Calculations on a neutral vacancy on the phosphorus sublattice (V_{P}) (site 5 of 6) in Al7P6As (R3m, #160) (56-atom cell) with r2SCAN (remark: doubtful: the moment doesn't fit the electron count, so bands are partly filled on this k-mesh) yield a net spin magnetic moment per cell of 0.778 μB and a highest spin magnetic moment among all atomic sites of 0.074 μB.
Calculations on a neutral Cs interstitial in Cs3H2F (P-3m1) (24-atom cell) with PBEsol yield a net spin magnetic moment per cell of 1 μB and a highest spin magnetic moment among all atomic sites of 0.033 μB.
With LDA, we obtain for sodium substituting for yttrium (Na_{Y}) in M-yttrium tantalate (C2/c, #15) (1 in 4) a net spin magnetic moment per cell of 1.992 μB and a highest spin magnetic moment among all atomic sites of 0.468 μB.
With r2SCAN, we obtain for nickel substituting for cadmium (Ni_{Cd}) in chalcopyrite cadmium germanium arsenide (1 in 8) (remark: doubtful: the moment doesn't fit the electron count, so bands are partly filled on this k-mesh) a net spin magnetic moment per cell of 1.777 μB and a highest spin magnetic moment among all atomic sites of 0.904 μB.
With r2SCAN, we obtain for a neutral vacancy on the potassium sublattice (V_{K}) (6-fold site) in K3CrH6 (Fm-3m, #225) (40-atom cell) a net spin magnetic moment per cell of 11 μB and a highest spin magnetic moment among all atomic sites of 2.206 μB.
Calculations on zinc substituting for chromium (Zn_{Cr}) in Ba2CrNbO6 (Fm-3m, #225) (1 in 4) with r2SCAN (remark: not the ground state) yield a net spin magnetic moment per cell of 8 μB and a highest spin magnetic moment among all atomic sites of 2.334 μB.
Calculations on scandium substituting for molybdenum (Sc_{Mo}) (5-fold site) in TlMo2O2Cl7 (P-1, #2) (1 in 8) with PBEsol yield a net spin magnetic moment per cell of 5 μB.
Calculations on a neutral vacancy on the chlorine sublattice (V_{Cl}) (3-fold site) in Y2NCl3 (Pbcn, #60) (24-atom cell) with SCAN+rVV10 yield a net spin magnetic moment per cell of 1.004 μB and a highest spin magnetic moment among all atomic sites of 0.170 μB.
With r2SCAN, we obtain for Ir substituting for Ge (site 5 of 6) in GeS2 (Pc) (1 in 12) a net spin magnetic moment per cell of 1 μB and a highest spin magnetic moment among all atomic sites of 0.386 μB.
With PBEsol, we obtain for N substituting for O (5-fold site) in RbLiCrO4 (P63) (1 in 24) a net spin magnetic moment per cell of 1 μB and a highest spin magnetic moment among all atomic sites of 0.464 μB.
Calculations on silicon substituting for bismuth (Si_{Bi}) in Bi2Ge3O9 (P6_3/m, #176) (1 in 4) with MVS yield a net spin magnetic moment per cell of 1 μB and a highest spin magnetic moment among all atomic sites of 0.335 μB.
With WC, we obtain for cadmium substituting for copper (Cd_{Cu}) in elpasolite Rb2NaCuF6 (1 in 4) (remark: doubtful: the moment doesn't fit the electron count, so bands are partly filled on this k-mesh) a net spin magnetic moment per cell of 6.507 μB and a highest spin magnetic moment among all atomic sites of 0.998 μB.
With r2SCAN, we obtain for a neutral F vacancy (10-fold site) in K2ThF6 (P-62m) (27-atom cell) a net spin magnetic moment per cell of 1 μB and a highest spin magnetic moment among all atomic sites of 0.116 μB.
Calculations on Mn substituting for Te in InSiTe3 (P-31m) (1 in 18) with B1WC yield a net spin magnetic moment per cell of 3 μB and a highest spin magnetic moment among all atomic sites of 4.080 μB.
With r²SCAN+rVV10, we obtain for Mn substituting for Zn in chalcopyrite ZnSiAs2 (I-42d) (1 in 10) a net spin magnetic moment per cell of 5 μB and a highest spin magnetic moment among all atomic sites of 4.254 μB.
Calculations on a neutral vacancy on the barium sublattice (V_{Ba}) (12-fold site) in barium tetrafluorobromate (I-4, #82) (44-atom cell) with PBEsol yield a net spin magnetic moment per cell of 2 μB and a highest spin magnetic moment among all atomic sites of 0.100 μB.